1. O vacancy near the amorphous ZrO₂/amorphous Al₂O₃ interface, 0.6 Å from interface 1 in a-ZrO₂, coordinated by 3 Zr: HSE06 (remark: one site in one model; not converged with the cell's size; a lower structure may be missing; this method missed its lab check) effective correlation energy U for defect charge q = +1 0.02 eV
2. N vacancy near the interface of SiO2 on Si3N4 (model 2), 6.3 Å from interface 2 in a-Si₃N₄, coordinated by 3 Si: TASK (remark: one site in one model; the same calculation in HSE06 missed its lab check) effective correlation energy U for defect charge q = +1 -0.54 eV, effective correlation energy U for defect charge q = 0 1.69 eV